First-principles data

formula  symmetry  case  theory  remark  result
Ba₂Pt₃  C2/c, monoclinic  neutral interstitial Pt (Ptᵢ), periodic cell with 30 atoms  BEEF-vdW  -  electronic density of states near the Fermi level (within about 0.4 eV) 0.351 states/eV per atom
Hf₂VS₄Te₂  -  nanosheet  PBEsol  -  electronic density of states near the Fermi level (within about 0.4 eV) 0.456 states/eV per atom; spin polarization ratio near the Fermi energy 55.70 %; largest local spin magnetic moment μ_spin 1.275 μB
La₂Zn₃Ge  Pmm2, orthorhombic  substitutional Hg on the Zn site (HgZn) (next to 2 Ge and 1 Zn), 1 out of 12  LDA  -  electronic density of states near the Fermi level (within about 0.4 eV) 0.810 states/eV per atom
TaNb₂CN₂  P6̄m2, hexagonal  -  SG4  -  electronic density of states near the Fermi level (within about 0.4 eV) 0.343 states/eV per atom
B2 RhAl  Pm3̄m, cubic  substitutional Ge on the Rh site (GeRh), 1 out of 32  HSE06  -  electronic density of states near the Fermi level (within about 0.4 eV) 0.205 states/eV per atom
NbVC  P3m1, trigonal  -  SOGGA11  -  electronic density of states near the Fermi level (within about 0.4 eV) 0.618 states/eV per atom
MgCd2Cu  Fmmm  -  LDA  -  electronic density of states near the Fermi level (within about 0.4 eV) 0.290 states/eV per atom
CuMnSeTe  Cm, monoclinic  -  r2SCAN  -  electronic density of states near the Fermi level (within about 0.4 eV) 0.495 states/eV per atom; largest local spin magnetic moment μ_spin 4.299 μB
TiMoMn4  F-43m  neutral Mn-on-Ti antisite, 24-atom cell  HSE06  -  electronic density of states near the Fermi level (within about 0.4 eV) 0.421 states/eV per atom; spin polarization ratio near the Fermi energy 21.90 %; net spin magnetic moment per cell 30.02 μB; largest local spin magnetic moment μ_spin 3.777 μB
Hf2Si  I4/mcm  Ni substituting for Hf, 25% Ni  HSE06  -  electronic density of states near the Fermi level (within about 0.4 eV) 0.528 states/eV per atom
rhombohedral Ni₃C  -  -  AM05  -  electronic density of states near the Fermi level (within about 0.4 eV) 0.623 states/eV per atom
gamma2-Cr₅Al₈  -  substitutional Si on the Al site (SiAl) (next to 9 Al and 3 Cr), 1 out of 16  v2-sregTM  doubtful  electronic density of states near the Fermi level (within about 0.4 eV) 0.714 states/eV per atom; spin polarization ratio near the Fermi energy -8.08 %; net spin magnetic moment per cell 10.35 μB; largest local spin magnetic moment μ_spin 2.366 μB
Hf₂CrSi₂  P4/mbm, tetragonal  -  HSE06  -  electronic density of states near the Fermi level (within about 0.4 eV) 0.308 states/eV per atom
Hf₃Zr₂N₄  C2/m, monoclinic  substitutional C on the N site (CN) (next to 5 Hf and 1 Zr), 25% C-doped  PBEsol  -  electronic density of states near the Fermi level (within about 0.4 eV) 0.355 states/eV per atom
Mn₄GaAl₃  Pmmm, orthorhombic  neutral Al on the Mn site (AlMn) (next to 6 Al, 2 Ga and 4 Mn), periodic cell with 32 atoms  EV93  -  electronic density of states near the Fermi level (within about 0.4 eV) 0.546 states/eV per atom; spin polarization ratio near the Fermi energy -32.55 %; net spin magnetic moment per cell 37.22 μB; largest local spin magnetic moment μ_spin 2.676 μB
Y₄ZrSi₃  P3̄1m, trigonal  substitutional vanadium on the Zr site, 1 out of 4  PBEsol  -  electronic density of states near the Fermi level (within about 0.4 eV) 0.749 states/eV per atom; spin polarization ratio near the Fermi energy -3.89 %; net spin magnetic moment per cell 1.227 μB; largest local spin magnetic moment μ_spin 1.239 μB
Ti4CrAlC2  P-6m2  Mg substituting for Ti (site 1 of 2), 6.25% Mg  PBEsol  -  electronic density of states near the Fermi level (within about 0.4 eV) 0.604 states/eV per atom; spin polarization ratio near the Fermi energy 13.09 %; net spin magnetic moment per cell 7.438 μB; largest local spin magnetic moment μ_spin 2.212 μB
VCo₃  Pm3̄m, cubic  substitutional Hf on the vanadium site (Hf_V), 25% Hf-doped  HISS  -  electronic density of states near the Fermi level (within about 0.4 eV) 0.226 states/eV per atom
Nb₂WSi₃C₆  P3m1, trigonal  neutral Si monovacancy (VSi) (site 1 of 3), periodic cell with 48 atoms  SG4  -  electronic density of states near the Fermi level (within about 0.4 eV) 0.318 states/eV per atom
Fe₆ZnInN₂  Fm3̄m, cubic  neutral Fe on the In site (FeIn), periodic cell with 40 atoms  r2SCAN  -  electronic density of states near the Fermi level (within about 0.4 eV) 0.637 states/eV per atom; spin polarization ratio near the Fermi energy -67.94 %; net spin magnetic moment per cell 58.03 μB; largest local spin magnetic moment μ_spin 3.067 μB
Fe3Co3Ga2  Pmmm  -  PBEsol  -  electronic density of states near the Fermi level (within about 0.4 eV) 0.776 states/eV per atom; spin polarization ratio near the Fermi energy -15.74 %; largest local spin magnetic moment μ_spin 2.659 μB
W₄Ag  I4/m, tetragonal  substitutional Pd on the Ag site (PdAg), 1 out of 5  r2SCAN  -  electronic density of states near the Fermi level (within about 0.4 eV) 0.767 states/eV per atom
MnPd5Bi  P4/mmm  neutral Mn-on-Pd antisite (10-fold site), 28-atom cell  PBEsol  -  electronic density of states near the Fermi level (within about 0.4 eV) 0.445 states/eV per atom; spin polarization ratio near the Fermi energy 10.37 %; net spin magnetic moment per cell 22.47 μB; largest local spin magnetic moment μ_spin 3.990 μB
PtPd₆Cu  P4/mmm, tetragonal  neutral Cu monovacancy (VCu), periodic cell with 32 atoms  HSE12  -  electronic density of states near the Fermi level (within about 0.4 eV) 0.867 states/eV per atom
BaIrNiCu  R3m, rhombohedral  substitutional Ag on the Ir site (AgIr), 1 out of 8  r2SCAN+rVV10  -  electronic density of states near the Fermi level (within about 0.4 eV) 0.682 states/eV per atom
BaNi₂SnSb  P4/nmm, tetragonal  neutral Sb monovacancy (VSb), periodic cell with 30 atoms  HSE06  -  electronic density of states near the Fermi level (within about 0.4 eV) 0.406 states/eV per atom
SrCuGaSi₂  I4̄m2, tetragonal  neutral Cu on the Si site (CuSi), periodic cell with 25 atoms  r2SCAN-L  -  electronic density of states near the Fermi level (within about 0.4 eV) 0.244 states/eV per atom
Ba₄As  I4/m, tetragonal  neutral As monovacancy (VAs), periodic cell with 25 atoms  HSEsol  -  electronic density of states near the Fermi level (within about 0.4 eV) 0.915 states/eV per atom
FeCo₄Pd₃  Pm, monoclinic  -  PBEsol  -  electronic density of states near the Fermi level (within about 0.4 eV) 1.042 states/eV per atom; spin polarization ratio near the Fermi energy -67.35 %; largest local spin magnetic moment μ_spin 2.832 μB
W₃Rh₅  Amm2, orthorhombic  neutral Rh monovacancy (VRh) (site 3 of 3), periodic cell with 32 atoms  r2SCAN  -  electronic density of states near the Fermi level (within about 0.4 eV) 0.764 states/eV per atom
Ni₃Ga₇  Im3̄m, cubic  neutral interstitial Ni (Niᵢ), periodic cell with 40 atoms  HSE06  -  electronic density of states near the Fermi level (within about 0.4 eV) 0.207 states/eV per atom
ScMnRh2  P4/mmm  Zr substituting for Sc, 1 in 8  PBEsol  -  electronic density of states near the Fermi level (within about 0.4 eV) 0.495 states/eV per atom; spin polarization ratio near the Fermi energy 42.01 %; net spin magnetic moment per cell 34.94 μB; largest local spin magnetic moment μ_spin 3.714 μB